First-principles data

formula  space group  theory  remark  result
C4H6Cl2CuN2O2  Pc  r2SCAN+rVV10  -  elastic stiffness C44 9.4 GPa; elastic stiffness C55 11.4 GPa; elastic stiffness C66 8.5 GPa; elastic stiffness C15 7.6 GPa; elastic stiffness C25 1.6 GPa; elastic stiffness C35 6.2 GPa
hexagonal perovskite Ba3TmRu2O9  -  r2SCAN meta-GGA  -  elastic stiffness C11 225 GPa; elastic stiffness C12 81.4 GPa; elastic stiffness C13 90.6 GPa; elastic stiffness C33 243 GPa; elastic stiffness C44 50.1 GPa
Bi2MgO5 (bismuth magnesium oxide)  Cmcm  r2SCAN meta-GGA  -  elastic stiffness C44 38.1 GPa; elastic stiffness C55 49.1 GPa; elastic stiffness C66 20.5 GPa
Y2Pt6B (yttrium platinum boride)  R-3m  r2SCAN meta-GGA  -  elastic stiffness C11 297 GPa; elastic stiffness C12 147 GPa; elastic stiffness C13 146 GPa; elastic stiffness C33 247 GPa; elastic stiffness C44 25.4 GPa; elastic stiffness C14 -12.3 GPa
Ta2IrPd  P4/mmm  r2SCAN meta-GGA  -  elastic stiffness C11 445 GPa; elastic stiffness C12 140 GPa; elastic stiffness C13 166 GPa; elastic stiffness C33 419 GPa; elastic stiffness C44 130 GPa; elastic stiffness C66 37.8 GPa
S1 Sc6 Se2 Te3  C2/m  r2SCAN meta-GGA  -  elastic stiffness C44 55.0 GPa; elastic stiffness C55 54.9 GPa; elastic stiffness C66 44.1 GPa; elastic stiffness C15 -13.0 GPa; elastic stiffness C25 12.6 GPa; elastic stiffness C35 0.9 GPa
thorium sesquisulfide  Pnma  r2SCAN meta-GGA  -  elastic stiffness C11 189 GPa; elastic stiffness C12 67.4 GPa; elastic stiffness C13 72.8 GPa; elastic stiffness C22 167 GPa; elastic stiffness C23 79.2 GPa; elastic stiffness C33 113 GPa
Sr2SnS3 (strontium tin sulfide)  Immm  r2SCAN+rVV10  -  elastic stiffness C11 96.8 GPa; elastic stiffness C12 18.5 GPa; elastic stiffness C13 51.6 GPa; elastic stiffness C22 133 GPa; elastic stiffness C23 19.0 GPa; elastic stiffness C33 98.6 GPa
CaMgNi2Ge2 (calcium magnesium nickel germanide)  P-3m1  r2SCAN meta-GGA  -  elastic stiffness C11 188 GPa; elastic stiffness C12 58.4 GPa; elastic stiffness C13 33.3 GPa; elastic stiffness C33 132 GPa; elastic stiffness C44 38.1 GPa; elastic stiffness C14 17.9 GPa
Cr1 O6 Sr1 Te1  P312  r2SCAN meta-GGA  -  elastic stiffness C11 231 GPa; elastic stiffness C12 115 GPa; elastic stiffness C13 54.5 GPa; elastic stiffness C33 116 GPa; elastic stiffness C44 41.4 GPa; elastic stiffness C15 -19.7 GPa
litidionite (KNaCuSi4O10)  -  r2SCAN meta-GGA  -  elastic stiffness C45 -4.9 GPa; elastic stiffness C46 0.5 GPa; elastic stiffness C56 -1.0 GPa
Cl2 I2 Ta1  Immm  r2SCAN+rVV10  -  elastic stiffness C44 12.9 GPa; elastic stiffness C55 12.6 GPa; elastic stiffness C66 7.9 GPa
Eu4Mg3H14 (europium magnesium hydride)  P-62m  r2SCAN meta-GGA  -  elastic stiffness C11 85.1 GPa; elastic stiffness C12 22.4 GPa; elastic stiffness C13 31.6 GPa; elastic stiffness C33 75.8 GPa; elastic stiffness C44 38.2 GPa
C1 S5 Sc6  C2/m  r2SCAN meta-GGA  -  elastic stiffness C44 83.1 GPa; elastic stiffness C55 85.4 GPa; elastic stiffness C66 72.3 GPa; elastic stiffness C15 -15.8 GPa; elastic stiffness C25 15.3 GPa; elastic stiffness C35 0.7 GPa
TbNi4As2  P42/mnm  r2SCAN meta-GGA  -  elastic stiffness C11 224 GPa; elastic stiffness C12 119 GPa; elastic stiffness C13 127 GPa; elastic stiffness C33 261 GPa; elastic stiffness C44 82.0 GPa; elastic stiffness C66 80.8 GPa
K3NaSi4 (potassium sodium silicide)  P2_1/c  r2SCAN meta-GGA  -  elastic stiffness C46 -0.6 GPa
N2 O6 Tl1  P1  r2SCAN meta-GGA  -  elastic stiffness C44 9.6 GPa; elastic stiffness C55 5.0 GPa; elastic stiffness C66 5.1 GPa; elastic stiffness C14 -2.6 GPa; elastic stiffness C15 -0.6 GPa; elastic stiffness C16 1.8 GPa
VMoNi4 intermetallic  C2/m  r2SCAN meta-GGA  -  elastic stiffness C11 397 GPa; elastic stiffness C12 199 GPa; elastic stiffness C13 143 GPa; elastic stiffness C22 334 GPa; elastic stiffness C23 215 GPa; elastic stiffness C33 365 GPa
C12H8CdCl2N2  C2/c  r2SCAN+rVV10  elastically unstable  elastic stiffness C46 -2.9 GPa
Sr4Cu3Si  Pmm2  r2SCAN meta-GGA  -  elastic stiffness C44 21.6 GPa; elastic stiffness C55 17.6 GPa; elastic stiffness C66 17.3 GPa
CaMn4Ga8 intermetallic  I4/mmm  r2SCAN meta-GGA  -  elastic stiffness C11 147 GPa; elastic stiffness C12 39.5 GPa; elastic stiffness C13 33.0 GPa; elastic stiffness C33 122 GPa; elastic stiffness C44 45.0 GPa; elastic stiffness C66 40.5 GPa
MgZrV2O6 (magnesium zirconium vanadium oxide)  P1  r2SCAN+U  -  elastic stiffness C11 317 GPa; elastic stiffness C12 158 GPa; elastic stiffness C13 121 GPa; elastic stiffness C22 317 GPa; elastic stiffness C23 125 GPa; elastic stiffness C33 263 GPa
C-type indium metaphosphate  -  r2SCAN meta-GGA  -  elastic stiffness C44 36.2 GPa; elastic stiffness C55 38.1 GPa; elastic stiffness C66 49.2 GPa; elastic stiffness C15 -14.8 GPa; elastic stiffness C25 1.6 GPa; elastic stiffness C35 2.1 GPa
Ba2NiRuGa6  R-3m  r2SCAN meta-GGA  -  elastic stiffness C11 125 GPa; elastic stiffness C12 55.3 GPa; elastic stiffness C13 50.8 GPa; elastic stiffness C33 119 GPa; elastic stiffness C44 56.1 GPa; elastic stiffness C14 -19.8 GPa